## trigonal Cd2BiPTe6 [P31m]
PBEsol+D3(BJ) results
density of states within about 0.2 eV of the Fermi level: 0.469 states/eV per atom

## monoclinic RuNi3Ge3Si [Pm], under biaxial strain of -1.2% in the (001) plane
r2SCAN+rVV10 results
density of states within about 0.2 eV of the Fermi level: 0.225 states/eV per atom